DFT results

Formula & Case & Functional & Remark & ΔBE(Co 2p3/2) vs. the substrate peak [eV] \\
\hline
bare CoSi2(111), ending in a Si-Co-Si trilayer & surface Co atom (bonded to 7 Si, and to W of the adsorbate; 0.6 Å below the adsorbate-free surface's top heavy atom) beside reacted W(CO)6 (split into C5O5W (on Co and Si) and CO (on Co)), coverage 0.91 per nm² & RPBE ΔSCF on r²SCAN+rVV10 geometries & its lab check passed, but had no case like this; other products may be lower & -0.18 \\
bare Co(0001) & surface Co atom (bonded to 9 Co, and to Al of the adsorbate; level with the adsorbate-free surface's top heavy atom; one of 3 alike) beside reacted AlMe2Cl (split into CH3Al (on Co), CH3 (on Co) and Cl (on Co)), coverage 1.19 per nm² & RPBE ΔSCF on r²SCAN+rVV10 geometries & its lab check passed, but had no case like this; other products may be lower; about the mean of a spin-split line & -0.13 \\